Calculated properties

delta-Pd2Al3 in P-3m1
functional: HSE06
volume: 15.9 Å³ per atom

MgZnS2 in Pmc21, (010) surface, 20.3 Å film
functional: mBEEF
ionization potential: 6.55 eV

Rb2TlTb3S6 in C2/m, No. 12
functional: MACE-MPA-0+D3(BJ) (machine-learned potential)
shear modulus (Hill average): 26.67 GPa
Young's modulus (Hill average): 66.38 GPa
highest zone-centre vibration of the computed cell: 269.9 cm⁻¹
Poisson's ratio (Hill average): 0.244
longitudinal speed of sound in a polycrystal: 3.802 km/s
transverse speed of sound in a polycrystal: 2.212 km/s

wolframite-type InVO4 in P2/c, Bi substituting for In, 1 in 4
functional: PBEsol
substitution energy: 0.86 eV

ordered Cd0.2Zn0.8Se0.8Te0.2(11-20) slab in R3m, No. 160, t_film = 8.2 Å
functional: r2SCAN
ionization potential: 5.74 eV

Rh4Bi3PS4 in R3
functional: MACE-MPA-0+D3(BJ) (machine-learned potential)
transverse speed of sound in a polycrystal: 2.543 km/s
elastic Debye temperature: 321.2 K

Ni4Zn, (110)-cut slab, ~12 Å thick ({210} of the parent cubic lattice), outermost Ni replaced by Co
functional: BEEF-vdW
density of states within about 0.2 eV of the Fermi level: 1.354 states/eV per atom
spin polarisation near the Fermi level: -65.94 %
largest spin moment on one atom: 1.827 μB

Ga6Te5Se in Cm, No. 8, ultrathin sheet, 2-layer stack
functional: HSE06+D3
remark: doubtful
ionization potential: 5.33 eV

ordered LaGa0.5Al2.5(010) slab in Amm2, No. 38, t_film = 9.9 Å
functional: HSEsol+SOC
work function: 3.49 eV

ZrMnRh2 in P4/mmm, No. 123, neutral missing Mn atom (v_Mn), 32-atom supercell
functional: r2SCAN
remark: not the ground state; doubtful: the result may have an error that comes from the set-up or the analysis
largest spin moment on one atom: 4.184 μB

rock-salt GaN in Fm-3m, Li substituting for Ga, 1 in 27
functional: r2SCAN
substitution energy: 0.99 eV

Mg4FeRh5 in P4/mmm, No. 123
functional: MACE-MPA-0 (machine-learned potential)
lowest optical phonon at the zone centre (negative if imaginary): 64.76 cm⁻¹

CuMoO4-III in P-1, (100) surface, 4.6 Å film
functional: HSEsol
remark: not the ground state; doubtful: this k-mesh is coarse for a metal
ionization potential: 6.16 eV

MgLa3Al2 in P-3m1, No. 164
functional: rev-vdW-DF2
density of states within about 0.4 eV of the Fermi level: 0.759 states/eV per atom

La4Pt2Pd6Al7Ni in P-42m, No. 111, far configuration
functional: r²SCAN+SOC
remark: doubtful: it includes the strain energy of another functional's geometry
interaction energy of the pair (negative for attraction): -0.107 eV

CaAg2Se2 in P-3m1, Sr substituting for Ca, 1 in 6
functional: HSE06
remark: doubtful: it includes the strain energy of another functional's geometry
substitution energy: -0.15 eV